DFT results

We ran DFT (LDA) on ordered Ge0.75Si0.25 [P-4m2] (biaxially strained by -1% in the (100) plane) and found that its lowest optical phonon at the zone centre (negative if imaginary) is 86.04 cm⁻¹.
We ran PET-OMAD-S (machine-learned potential) on In2Ga3AsN6 [P3m1] and found that its lowest optical phonon at the zone centre (negative if imaginary) is 48.60 cm⁻¹.
We ran PET-OMat-S (machine-learned potential) on ordered TlCl0.5Br0.5 [R-3m] and found that its lowest optical phonon at the zone centre (negative if imaginary) is 27.97 cm⁻¹.
We ran DFT (r2SCAN) on Pb2HfTiO6 [P4mm] and found that its lowest optical phonon at the zone centre (negative if imaginary) is 41.76 cm⁻¹.
We ran SevenNet-l3i5 (machine-learned potential) on ThOs2B2 [Fddd] (biaxially strained by +1% in the (010) plane) and found that its lowest optical phonon at the zone centre (negative if imaginary) is 49.38 cm⁻¹.
We ran MACE-MPA-0 (machine-learned potential) on WZrSi2 [Pmc21] and found that its lowest optical phonon at the zone centre (negative if imaginary) is 39.33 cm⁻¹.
When EuPbTe2 [R-3m] is calculated with SevenNet-0 (machine-learned potential), the lowest optical phonon at the zone centre (negative if imaginary) is 41.52 cm⁻¹.
When TiSi [Cmmm] (biaxially strained by -0.8% in the (010) plane) is calculated with DFT (PBEsol), the lowest optical phonon at the zone centre (negative if imaginary) is 142.9 cm⁻¹.
We ran PBE+D3 on InBNP [P3m1] and found that its lowest optical phonon at the zone centre (negative if imaginary) is 130.9 cm⁻¹.
We ran MACE-MPA-0 (machine-learned potential) on AgCu2Sn [Pmm2] and found that its lowest optical phonon at the zone centre (negative if imaginary) is 50.54 cm⁻¹.
We ran PET-OMat-S (machine-learned potential) on Ta3Cr3Ga2 [Pmm2] and found that its lowest optical phonon at the zone centre (negative if imaginary) is 88.62 cm⁻¹.
We ran GFN1-xTB (tight binding) on ordered In0.5Ga0.5P [P3m1] (biaxially strained by -2.4% in the (0001) plane) and found that its lowest optical phonon at the zone centre (negative if imaginary) is 51.46 cm⁻¹.
We ran DFT (PBEsol) on In2GaAlSb4 [Pm] and found that its lowest optical phonon at the zone centre (negative if imaginary) is 30.20 cm⁻¹.
We ran PBEsol+D3(BJ)-ATM on α-quartz SiO2 (under biaxial strain of +3% in the (0001) plane, other dimensions fixed) and found that its lowest optical phonon at the zone centre (negative if imaginary) is 111.8 cm⁻¹, its mean electronic relative permittivity is 2.464, its long-wavelength refractive index (mean over directions) is 1.570 and its birefringence (extraordinary less ordinary index) is 0.002. Experimentally, unstrained SiO2 (quartz, P3121) has a refractive index of 1.54 (rounded) and a size of the birefringence of 0.009 (approximate value). Experimentally, unstrained SiO2 (α-quartz, P3121) has an electronic permittivity of 2.4.
We ran PET-OMat-S (machine-learned potential) on Nb4Se3 [R-3m] and found that its lowest optical phonon at the zone centre (negative if imaginary) is -88.88 cm⁻¹.
When InGaPAs [P-4m2] (+1.5% biaxial strain in the (001) plane) is calculated with DFT (PBEsol), the lowest optical phonon at the zone centre (negative if imaginary) is 49.93 cm⁻¹.